Computed values

Crystal & System & Theory & Remark & Transition level above valence band of Si (0/-2) [eV] \\
\hline
interstitial Si near the interface of Si4O5N2 on Si(001) & 0.3 Å into amorphous Si$_{4}$O$_{5}$N$_{2}$ from interface 1, bonded to 1 N + 3 Si at charge +2 and to 1 O + 2 Si at charge -2 & HISS & one site in one model; one charge is only metastable; includes a wider rearrangement of the stack; the defect moves or rebonds away from this site; the same calculation in HSE06 missed its lab check & 2.50 \\